{"formula": "AuPd2Y6", "sg": "No. 71", "xc": "r²SCAN", "formation energy from the elements [eV per atom]": -0.61}
{"formula": "L10 RhV", "xc": "r²SCAN", "formation energy from the elements [eV per atom]": -0.40}
{"formula": "AlZn6Cu2", "sg": "No. 12", "xc": "r²SCAN", "formation energy from the elements [eV per atom]": -0.04}
{"formula": "PuAgCsSe3", "sg": "No. 63", "xc": "r²SCAN+rVV10", "formation energy from the elements [eV per atom]": -1.34}
{"formula": "RhZr4Ge", "sg": "No. 97", "xc": "r²SCAN", "formation energy from the elements [eV per atom]": -0.66}
{"formula": "AgTaO3", "sg": "R3c", "xc": "r²SCAN", "formation energy from the elements [eV per atom]": -2.23}
{"formula": "PaNaKI6", "sg": "No. 163", "xc": "r²SCAN+rVV10", "formation energy from the elements [eV per atom]": -1.34}
{"formula": "Al3Zn3Ta2", "sg": "No. 47", "xc": "r²SCAN", "formation energy from the elements [eV per atom]": -0.21}
{"formula": "Co6Mn5As", "sg": "No. 71", "xc": "r²SCAN", "formation energy from the elements [eV per atom]": -0.17}
{"formula": "NiAsTe", "sg": "No. 14", "xc": "r²SCAN", "formation energy from the elements [eV per atom]": -0.20}
{"formula": "Rh2CoMg", "sg": "No. 123", "xc": "r²SCAN", "formation energy from the elements [eV per atom]": -0.23}
{"formula": "PuCa2O4", "sg": "No. 55", "xc": "r²SCAN+U", "formation energy from the elements [eV per atom]": -3.39}
{"formula": "CuK2Sb", "sg": "No. 63", "xc": "r²SCAN+rVV10", "formation energy from the elements [eV per atom]": -0.39}
{"formula": "C12H16N2O4", "sg": "P21/c", "xc": "r²SCAN+rVV10", "formation energy from the elements [eV per atom]": -0.33}
{"formula": "YRhPtSi2", "sg": "P4/nmm", "xc": "r²SCAN", "formation energy from the elements [eV per atom]": -1.20}
{"formula": "Sc2Ba9Si6O24", "sg": "No. 148", "xc": "r²SCAN", "formation energy from the elements [eV per atom]": -3.33}